Calculated properties

PBE gives trigonal InAl2N3 (P3m1) (uniaxial strain ε = +2% along [11-20]) a mean transverse strain of -0.518 %.
LDA predicts that tetragonal ordered Al0.5In0.5Sb (P-4m2) (uniaxial strain ε = +0.75% along [001]) has a mean transverse strain of -0.255 %.
PBEsol gives tetragonal ordered MgS0.5Se0.5 (P4/mmm) (uniaxial strain ε = -0.75% along [110]) a mean transverse strain of 0.163 %.
PBEsol gives trigonal Pr2O3 (P-3m1) (uniaxial strain ε = +1% along [0001]) a mean transverse strain of -0.241 %.